DFT results

O at an interstitial site in amorphous In-Ga-Zn oxide (In:Ga:Zn = 2:3:1 at. ratio) (at a site where it relaxes in charge state 0 to a peroxide ion, with O–In bonds of 2.11 and 2.17 Å on one O and 2.12 and 2.12 Å on the other) was studied in HSE06 (relaxed in HSE06) (remark: a learned potential made the glass; not checked against measurements, and a related check on crystals missed; one site in one model), where its transition level above valence band (0/-2) equals 1.23 eV.